Crystal  Symmetry  Method  Remark  E_mix (ref. Zr₈Fe₃Pt and Zr₈Cr₃Pt, both C222) [meV per atom]
orthorhombic Cr₂FePtZr₈  C222, no. 21  r2SCAN  doubtful: it includes the strain energy of another functional's geometry  -19.55